DFT results

1. Sr$_{2}$PtAs$_{2}$ in C2/m, #12: r2SCAN+rVV10 average interband contribution to Im(ε) in the 800–2500 nm range 11
2. Sc$_{4}$RhGe$_{8}$ in Pmm2, #25: r²SCAN average interband contribution to Im(ε) in the 800–2500 nm range 47
3. BaRh$_{2}$SnP in I4mm, #107: r²SCAN average interband contribution to Im(ε) in the 800–2500 nm range 20
4. LaRh$_{3}$PtB in P6/mmm, #191: r²SCAN average interband contribution to Im(ε) in the 800–2500 nm range 38
5. SrRh$_{2}$Ga$_{2}$ in I4/mmm, #139: r²SCAN average interband contribution to Im(ε) in the 800–2500 nm range 38
6. Sc$_{6}$CuC$_{4}$ in Cmcm, #63: r²SCAN average interband contribution to Im(ε) in the 800–2500 nm range 17
7. Pd$_{3}$AuSb$_{8}$ in R$\bar{3}$, #148: r²SCAN average interband contribution to Im(ε) in the 800–2500 nm range 37
8. BaCu$_{5}$ZnP$_{2}$ in P4/mmm, #123: r²SCAN average interband contribution to Im(ε) in the 800–2500 nm range 12
9. Ru$_{2}$VGe in P4/mmm, #123: r²SCAN average interband contribution to Im(ε) in the 800–2500 nm range 23
10. CuAg$_{12}$Au$_{3}$ in P4/mmm, #123: r²SCAN average interband contribution to Im(ε) in the 800–2500 nm range 13
11. Co$_{2}$Pt in Cmcm, #63: r²SCAN average interband contribution to Im(ε) in the 800–2500 nm range 47
12. CaLaNi$_{8}$C$_{2}$ in P6/mmm, #191: r²SCAN average interband contribution to Im(ε) in the 800–2500 nm range 37